AlGa$_2$LiMg$_6$Te$_9$ (space group C222) was studied in r2SCAN+rVV10, where its bulk modulus B equals 33 GPa.